| Compound | Space group | System | Functional | Remark | Result |
|---|---|---|---|---|---|
| Hg$_2$Cd$_4$S$_3$Se$_3$ | P3m1 | at 2 GPa | DFT-HSE06 | - | lattice parameter a 4.217 Å; c-axis lattice parameter 20.65 Å; ρ$_{calc}$ 6.180 g cm⁻³; mean nearest-neighbour distance 2.560 Å; shortest Se–neighbor distance in the first coordination shell 2.607 Å; longest Se–neighbour distance in the first coordination sphere 2.645 Å |
| TaNbSi$_3$C$_5$ | P3m1 | +1% uniaxial strain along [1-100] | SevenNet-0 (machine-learned potential) | - | strain-induced change in total energy 0.785 meV per atom; uniaxial normal stress (compression negative) 2.150 GPa |
| Pt3PdS8 | R-3m | - | DFT (LDA) | doubtful: it includes the strain energy of another functional's geometry | E$_{form}$ -0.61 eV atom⁻¹ |
| UWB$_4$ (uranium tungsten boride) | Cmmm | - | SevenNet-l3i5 (machine-learned potential) | - | E$_{form}$ -0.52 eV atom⁻¹ |
| Pt-Pd compound Pt$_7$Pd | Fm-3m | - | EAM (force field) | without LO-TO splitting | top zone-centre optical mode 189 cm-1 |
| Ag-Pt-Cu compound AgPtCu$_2$ | P2/c | -1% biaxial strain in the (001) plane | EAM (force field) | - | volume 13.5 Å^3/atom |
| C10H8N2 | P21/c | - | rVV10 | - | calculated direct band gap 3.030 eV |
| MnFeS$_2$ (manganese iron sulfide) | P-4m2 | - | rev-vdW-DF2 | doubtful | volume 17.0 Å^3/atom |